At the r²SCAN level, the (121) surface of Hf3Pt3CuInSn2 [Imm2] shows a surface energy γ of 1.80 J m⁻².
At the r²SCAN level, Lu₃Bi(BO₃)₄ [R3, no. 146] shows a theoretical density of 6.69 g/cm3, an E_hull (compound itself excluded from the hull) of 27 meV/atom and an E_coh per atom of 6.68 eV/atom.